Computed values

diamond-structure Ge (Fd-3m) in which Si replaces 0.463% of the atoms (N_Si = 2.0×10²⁰ cm⁻³), periodic dopants in charge state q = 0, undoped lattice parameters from r2SCAN, w/o SOC, CB edge taken as E$_c$(L) / LAK on r²SCAN geometries (remark: not checked against measurements) / calculated energy gap of the pure host crystal 0.754 eV / energy separation of filled and empty bands in the doped crystal at the calculated k-points 0.755 eV
unsupported (0001) slab of corundum-type α-Al$_2$O$_3$ (space group R$\bar{3}$c) containing 6 cation layers, indices based on a 4.8 × 4.8 × 13.0 Å unit cell, bare surfaces / r²SCAN+rVV10 (remark: not checked against measurements; the k-mesh can miss a band edge) / ionisation energy I (mean of top and bottom faces) 6.65 eV / electron affinity averaged over both surfaces 1.25 eV / calculated electronic band gap (counting any surface states) 5.39 eV
amorphous In-Ga-O with In:Ga = 1:1, O atom (bonded to 2 In and 2 Ga at 1.89 to 2.21 Å), non-defective cell, melt-quench realization 3 / r2SCAN (remark: such values missed their lab check; a learned potential made the glass; the sign means little, as η is near 1) / ¹⁷O quadrupolar coupling constant C_Q -0.92 MHz / quadrupolar asymmetry parameter η$_Q$ 0.95
CCHCHCH(O)CC_ads on molybdenum (321) / rev-vdW-DF2 / closest C(ads)–Mo(surf) contact 2.15 Å / closest O(ads)–Mo(surf) contact 1.94 Å / longest C-C bond length in the adsorbate 1.60 Å / adsorbate C–O bond length 1.41 Å
bixbyite In$_2$O$_3$ (Ia$\bar{3}$), Au$_{In}$, In site with S$_6$ symmetry, charge state +2 / PBEsol / minimum principal value of the onsite force-constant tensor Φ$_{ii}$ of the gold atom 33.9 eV/Å² / Au self-force constant in the principal direction of intermediate stiffness 45.0 eV/Å² / Au self-force constant along the stiffest principal axis 45.0 eV/Å²
gaseous TaF5(SMe2), name: (dimethyl sulfide)pentafluorotantalum / ωB97M-V//ωB97X-D3(BJ) / Ta(5d) character of the attached electron's orbital at the anion's equilibrium geometry 68 % / F(2p) character of the attached electron's orbital at the anion's equilibrium geometry 17 % / proportion of the added electron's orbital lying outside the occupied shells of the free atoms at the optimized anion geometry 9 % / root-mean-square radius of the excess electron's orbital at the optimized anion geometry 1.6 Å
amorphous SiO2 with 4.1 OH per nm², MoO2Cl2 adsorbed on a full inhibitor layer of ethanol (bound by EtOH + OH* → C2H5O* + H2O; 3.4 per nm²), less one molecule per cell,, 1.45 nm² cell / transition-state theory on HSE06-D3(BJ)//r²SCAN+rVV10 (remark: not checked against measurements; one patch of a glass that a learned potential made; the slab has a lower form; with estimated vibrations) / Arrhenius E$_a$ for molecular desorption at 400 °C 0.73 eV / log10 of the molecular desorption rate constant in s⁻¹ at 250 °C 10.4 / log10 of the molecular desorption rate constant in s⁻¹ at 400 °C 12.0 / log10 of the molecular desorption rate constant in s⁻¹ at 550 °C 13.0
adsorbed SiH$_2$N(CH$_3$)$_2$ on Si-terminated CoSi$_2$(111) / rev-vdW-DF2 / closest N(ads)–Si(surf) contact 1.97 Å / closest Si(ads)–Co(surf) contact 2.28 Å / shortest bond between an Si atom of the adsorbate and an Si atom of the surface 2.67 Å / adsorbate C–N bond length 1.48 Å / adsorbate N–Si bond length 1.90 Å / adsorbate Si–H bond length 1.50 Å
pristine In–O bond near the a-SiO$_2$/a-InGaZnO$_4$ interface (structural model 2), 0.4 Å into the amorphous SiO2 from interface 1, total charge 0, reaction: among the atoms of In-O + H2, a step that breaks H-H and forms In-H and O-H / HISS (remark: one path at one site in one model; not checked against measurements) / energy of the initial state with respect to the neutral site plus free H$_2$ 0.14 eV / E$_{FS}$ relative to neutral site + H$_2$(g) 1.43 eV
CH2NH adsorbed on Al-terminated θ-CuAl2(001) / RPBE//rev-vdW-DF2 (remark: the same calculation in rev-vdW-DF2 missed its lab check on binding energies) / harmonic-oscillator adsorption free energy at 10 Pa, 200 °C -0.53 eV / harmonic-oscillator adsorption free energy at 10 Pa, 300 °C -0.25 eV / harmonic-oscillator adsorption free energy at 10 Pa, 400 °C 0.02 eV
InGaZnO$_4$ (P2/m), Cr$_{Ga}$, Ga and Zn ordered in rows, charge 0, spin 3/2, about Cs symmetry, nucleus: In with 6 O at 2.15 to 2.21 Å, 3.63 Å from the atom with the most spin, mean of 2 alike / DD-PBE0 on HSE06 geometries (remark: the sign means little, as η is near 1) / e²Qq/h of ¹¹⁵In 152 MHz
HfO$_2$($\bar{1}$11) (monoclinic, hydroxylated, terminal OH 2.3/nm², bridging OH 2.3/nm²), band of the bend of OH bonded to two Hf (mixed with the Hf-O stretch of OH bonded to two Hf; the 4th highest in wavenumber of 5 such; one mode per cell) at the reacting site after the step O-H* + HfCl4 → O-HfCl3* + HCl, slab model with a cell area of 1.3 nm² / PBEsol (remark: such values missed their lab check in r2SCAN+rVV10; the product may have lower forms; less sure, as it couples to atoms that were held) / harmonic wavenumber 597 1/cm
amorphous phase of In-Ga-Zn-O with 1:1:4 cation stoichiometry, O atom (bonded to 1 In and 3 Zn; to 3 Zn without the defect; 2.53 Å from the defect) at interstitial H (charge -1; as H on metal; nearest metals Zn at 1.6 Å, Zn at 1.9 Å, Zn at 2.6 Å, Zn at 2.8 Å and Zn at 2.9 Å) / r2SCAN (remark: such values missed their lab check; a learned potential made the glass; usually not the lowest form at this charge; includes a lasting rearrangement of the glass) / ¹⁷O quadrupolar coupling constant C_Q -3.03 MHz / quadrupolar asymmetry parameter η$_Q$ 0.10
amorphous Ga-Zn-O with Ga:Zn = 2:1, O atom (bonded to 2 Ga and 1 Zn at 1.86 to 2.04 Å), non-defective cell, melt-quench realization 1 / HSE06 on r²SCAN geometries (remark: such values missed their lab check; a learned potential made the glass) / ¹⁷O quadrupolar coupling constant C_Q 4.22 MHz
amorphous In-Ga-O with In:Ga = 3:1, O atom (bonded to 1 In and 2 Ga; 3.28 Å from the defect) at interstitial H (charge -1; as a hydroxyl; nearest metals In at 2.6 Å, In at 2.6 Å, In at 2.7 Å, Ga at 2.8 Å and Ga at 2.9 Å) / LAK on r²SCAN geometries (remark: such values missed their lab check; a learned potential made the glass; it may ionize in a larger cell; metals trap two of the electrons, and in HSE06 such forms are almost never as stable as charge +1) / ¹⁷O quadrupolar coupling constant C_Q 5.24 MHz
4H-SiC, Vac$_{Si}$, 4H polytype, charge -2, spin 1, on the quasi-cubic site of Si, about Cs symmetry, nucleus: Si with 4 C at 1.83 to 1.90 Å, 1.83 Å from the atom with the most spin / HSE06 (remark: not fully relaxed) / atomic spin population (Voronoi partitioning) 0.009 electrons / l = 0 projected spin population in the atom's PAW sphere -0.003 electrons / atomic p spin population ρ$_p$ (PAW sphere) -0.007 electrons / d-orbital spin population in the atom's PAW sphere 0.011 electrons
zircon-type HfSiO$_4$, N$_{O}$, Cs geometry, charge q = -1 / r2SCAN / length of the defect's N-Si bond 1.645 Å / net spin magnetic moment 0 Bohr magnetons
adsorbate-free GaN(10$\bar{1}$0), etch step CH3Cl(g) → CH3 (on 1 N) + Cl (on 1 Ga) (CH3Cl breaking its C-Cl bond), lateral cell size: 0.99 nm² / transition-state theory on HSE06-D3(BJ)//r²SCAN+rVV10 (remark: not checked against measurements) / log₁₀ of the barrier-crossing rate (s⁻¹ per free site) from the gas phase at 250 °C and 1 Torr -5.4 / log₁₀ of the barrier-crossing rate (s⁻¹ per free site) from the gas phase at 600 °C and 1 Torr -2.3 / log10 of the rate constant in s⁻¹ for reaction from the adsorbed state at 25 °C -14.0 / log10 of the rate constant in s⁻¹ for reaction from the adsorbed state at 250 °C -2.9 / log10 of the rate constant in s⁻¹ for reaction from the adsorbed state at 600 °C 3.0
Si(111) with one H on each top Si atom, etch step (*Si)SiF3 + HF(g) → *SiH + SiF4(g) (HF breaking the last Si-Si back bond; once the site has reacted with 2 HF), in-plane supercell area: 1.15 nm2 / transition-state theory on ωB97M-V//r²SCAN+rVV10 with a CCSD(T) cluster correction (remark: r2SCAN+rVV10 missed its lab check on barriers) / log10 r (r in s⁻¹ per free site) from the gas phase at 1 Torr, 25 °C -24.3 / log10 r (r in s⁻¹ per free site) from the gas phase at 1 Torr, 250 °C -12.8 / log10 r (r in s⁻¹ per free site) from the gas phase at 1 Torr, 600 °C -6.6 / log10 of the rate constant (s⁻¹) from the adsorbed state at 25 °C -18.2 / log10 of the rate constant (s⁻¹) from the adsorbed state at 250 °C -5.5
clean tungsten (110) surface, tetrakis(dimethylamido)hafnium adsorbed on a full inhibitor layer of pyridine (bound by pyridine → C5H4N* + ½ H2; 4.7 per nm²), 1.48 nm² periodic slab model / rev-vdW-DF2//r²SCAN+rVV10 (remark: not checked against measurements) / E$_{ads}$ of the molecule (negative = bound) -0.58 eV
Heusler Ni$_2$CuSn, relaxed using the r2SCAN functional / PBEsol (remark: the lattice has imaginary phonons at 295 K in one or more functionals) / ballistic conductance per unit area across the (001) plane 1.07 ×10¹⁵ S/m² / ballistic conductance per unit area across the (110) plane 1.04 ×10¹⁵ S/m² / ballistic conductance per unit area across the (111) plane 1.07 ×10¹⁵ S/m²
Se/2H-WSe$_2$ (adatom on a free-standing monolayer, ε$_{xx}$ = ε$_{yy}$ = +2%) / rev-vdW-DF2 / equilibrium charge state at midgap 0.00 e
adsorbate-free Co(0001), surface Co atom (bonded to 9 Co, and to Mo of the adsorbate; 0.2 Å below the adsorbate-free surface's top heavy atom) beside the adsorbed product of the step MoF6 → MoF5* + F*, at a coverage of 1.19/nm² / r²SCAN ΔSCF on r²SCAN+rVV10 geometries (remark: its lab check passed, but had no case like this; its calibration, in a metal, may not carry over; the product may have lower forms; about the mean of a spin-split line) / Fermi-referenced Co 2p3/2 XPS binding energy calibrated to a single measured peak 778.33 eV
gas-phase dissociative ionization e⁻ + MoCp(NH2)2 → Mo(NH2)2 + Cp⁺ + 2 e⁻ / PBE0-D3(BJ)//ωB97X-D3(BJ) (remark: not checked against measurements; a ground state's spin is unsure) / thermochemical reaction threshold ΔE(0 K) 11.58 eV
Kr–Au pair (neutral atoms, isolated), lowest electronic state found, relative to the separated-atom limit / scalar-relativistic Hartree-Fock (remark: not checked against measurements) / interatomic potential at 0.8 Å 632.2 eV / interatomic potential at 0.9 Å 390.1 eV / interatomic potential at 1 Å 243.4 eV / interatomic potential at 1.1 Å 154.5 eV / interatomic potential at 1.2 Å 99.99 eV / interatomic potential at 1.3 Å 65.69 eV
hcp Ru (P63/mmc), Mg on Ru's site / RPBE (remark: the same calculation in PBEsol missed its lab check) / P$_{min}$, lowest principal value of the elastic dipole tensor P$_{ij}$ (P > 0 for expansion) 3.9 eV / median of the three elastic dipole tensor eigenvalues (positive when the crystal tends to expand) 3.9 eV / P$_1$ (elastic dipole principal values ordered P$_1$ ≥ P$_2$ ≥ P$_3$, positive for dilatation of the crystal) 8.2 eV
single-atom Pd adsorbate on free-standing penta-PdSe$_2$ monolayer / r²SCAN+rVV10 + spin-orbit coupling (remark: such values missed their lab check) / E(0/+) - E$_{VBM}$ -0.19 eV / E$_{CBM}$ - E(0/+) 1.79 eV / defect level ε(+1/0) with respect to the vacuum level -5.79 eV / E(-/0) - E$_{VBM}$ 1.28 eV / E$_{CBM}$ - E(-/0) 0.32 eV / defect level ε(0/-1) with respect to the vacuum level -4.32 eV
aqueous cleavage of the Si-Si bond of SiH2(OH)-SiH2CH3 (a cluster model of carbon-doped silicon) by F⁻, 3 additional explicit water molecules, 1 M etchant, associative mechanism / ωB97M-V/SMD//B3LYP-D4 (remark: this method missed its lab check) / electronic energy ΔE of the prereaction complex referenced to the free reactants -44.3 kJ mol⁻¹ / ΔE$_{elec}$ of the first intermediate (adduct) vs. separated reactants -39.8 kJ mol⁻¹ / electronic energy of TS2 (Si–Si bond cleavage) relative to separated reactants 14.7 kJ mol⁻¹ / INT2 electronic energy relative to infinitely separated reactants (bond broken, new substituent on the central atom) 9.9 kJ mol⁻¹ / ΔE(TS3) vs. separated reactants (2 H transfers) 26.2 kJ mol⁻¹ / electronic energy ΔE of the product complex referenced to the free reactants -133.9 kJ mol⁻¹
the gas-phase dissociative ionization e⁻ + AsH2Br → AsHBr⁺ + H + 2 e⁻ / B2GP-PLYP-D3(BJ)//ωB97X-D3(BJ) (remark: not checked against measurements) / thermochemical reaction threshold ΔE(0 K) 11.56 eV
Mn–Hg pair (neutral atoms, isolated), energies in the center-of-mass system, classical scattering by the repulsive branch of the lowest state identified / scalar-relativistic CCSD(T) (remark: not checked against measurements) / cross section for momentum transfer at an energy of 100 eV 4.74 Å² / cross section for momentum transfer at an energy of 300 eV 2.89 Å²
5-layer stack of MoS2 in AbA CaC BcB CbC BcB stacking, stacking listed bottom to top, anions in uppercase / LDA (remark: not checked against measurements) / lattice parameter fixed to that of the isolated monolayer 3.120 Å / potential step (top vacuum minus bottom vacuum) 166.4 mV / OOP 2D polarization (positive when pointing up) 1.473 pC/m
gas-phase electron-impact dissociative ionization e + CH$_2$ClBr → CH$_2$Cl⁺ + Br + 2e / PBE0-D3(BJ)//ωB97X-D3(BJ) / thermochemical reaction threshold ΔE(0 K) 11.53 eV